{"compound": "Mg₂HgZnTe₂S₂", "space_group": "Fmm2, orthorhombic", "method": "r²SCAN+rVV10", "remark": "doubtful: it includes the strain energy of another functional's geometry", "enthalpy of mixing ΔH_mix from the I4̄2m end members Mg₂HgZnS₄ and Mg₂HgZnTe₄ [meV/atom]": 40.15}